Computed values

Formula; Symmetry; Functional; Result; measured
LaAu2; Imma; r2SCAN+rVV10; "density 12.53 g/cm³; cohesive energy 4.81 eV/atom; states at Fermi level 0.77 per eV per atom"; -
tantalum vanadium oxide (TaVO5); P4/nmm, No. 129; r²SCAN; "density 5.62 g/cm³; cohesive energy 6.64 eV/atom"; -
PbS2; R-3m; r2SCAN+rVV10; "density 6.04 g/cm³; cohesive energy 3.17 eV/atom"; -
ordered GeTe0.5S1.5; C2, No. 5; r2SCAN+rVV10; "density 3.86 g/cm³; energy above competing phases 23 meV/atom; cohesive energy 3.59 eV/atom"; -
beta-Zn2P2O7; C2/m; r²SCAN; "density 4.28 g/cm³; energy above competing phases 10 meV/atom; cohesive energy 4.87 eV/atom"; Zn2P2O7 (α, C2/c): density = 4.1 g/cm³ (directly measured density)
zirconium iridium boride (ZrIr3B2); P6/mmm, No. 191; r²SCAN; "density 14.77 g/cm³; energy above competing phases 64 meV/atom; cohesive energy 7.19 eV/atom; states at Fermi level 0.34 per eV per atom"; -
platinum silver phosphide (Pt5AgP); P4/mmm, No. 123; r²SCAN; "density 17.04 g/cm³; energy above competing phases 22 meV/atom; cohesive energy 5.17 eV/atom; states at Fermi level 0.72 per eV per atom"; -
Cs3Tl2Cl9 (cesium enneachlorodithallate(III)); P-3m1, No. 164; r2SCAN+rVV10; "density 4.41 g/cm³; energy above competing phases 15 meV/atom; cohesive energy 2.98 eV/atom"; -